Calculated properties

Task: estimate the r2SCAN+U result for Fe₂Si₂O₇ (P2₁/c).
Answer: shortest Si–O bond length 1.60 Å and shortest Fe–O bond length 1.83 Å

Q: What does r2SCAN+rVV10 give for CsLaZnSe3 (Cmcm)?
A: The shortest Zn–Se bond length is 2.43 Å, the shortest La–Se bond length is 2.98 Å and the shortest Cs–Se bond length is 3.63 Å.

Q: What does r²SCAN give for CuNi5S8 (F-43m)?
A: The shortest Ni–S bond length is 2.20 Å and the shortest Cu–S bond length is 2.23 Å.

Q: What does r²SCAN give for orthorhombic bismuth fluoride?
A: The shortest Bi–F bond length is 2.27 Å.

Task: estimate the r²SCAN result for LaRh₃SiB (Cmcm).
Answer: shortest Rh–B bond length 2.06 Å, shortest Rh–Si bond length 2.33 Å and shortest La–Rh bond length 2.91 Å

Q: What does r²SCAN give for TiFeCo2 (P4/mmm)?
A: The shortest Fe–Co bond length is 2.52 Å and the shortest Ti–Co bond length is 2.52 Å.

Q: What does r²SCAN give for KAuF4 (I4/mcm)?
A: The shortest Au–F bond length is 1.93 Å and the shortest K–F bond length is 2.69 Å.

Task: estimate the r2SCAN+U result for RbUV₂O₈ (P3̄m1).
Answer: shortest V–O bond length 1.61 Å, shortest U–O bond length 2.14 Å and shortest Rb–O bond length 3.10 Å

Q: What does r²SCAN give for YZr2Si2 (P4/mbm)?
A: The first-neighbor distance r(Si–Si) is 2.47 Å, the shortest Zr–Si bond length is 2.85 Å and the shortest Y–Si bond length is 2.93 Å.

Task: estimate the r²SCAN result for Y₃Pt (Pnma).
Answer: shortest Y–Pt bond length 2.79 Å

Task: estimate the r2SCAN+rVV10 result for Sn4OSe3 (Pmn21).
Answer: shortest Sn–O bond length 2.10 Å and shortest Sn–Se bond length 2.68 Å

Task: estimate the r2SCAN+rVV10 result for Sc(NH3)Cl3 (P-1).
Answer: shortest N–H bond length 1.02 Å, shortest Sc–N bond length 2.23 Å, shortest H–Cl bond length 2.33 Å and shortest Sc–Cl bond length 2.39 Å